Computed values

When C on O's site next to C on O's site in monoclinic ZrO2 [P21/c] (charge -1, spin 1/2, on the O site with 4 Zr at a mean 2.21 Å and the O site with 3 Zr at a mean 2.09 Å, about C1 symmetry, nucleus: Zr with 6 O at 2.08 to 2.29 Å and 1 C at 2.38 Å, 3.72 Å from the atom with the most spin) is calculated with PBEsol on HSE06 geometries (remark: hardly checked against measurements for such a metal; this charge is never the stable one; much of the isotropic part may be the PAW potential's error; the isotropic part is numerically unsure by about 3 MHz; the orbital term is left out, and may be large; the isotropic part lacks core polarization), the ⁹¹Zr isotropic hyperfine coupling constant is 1.05 MHz.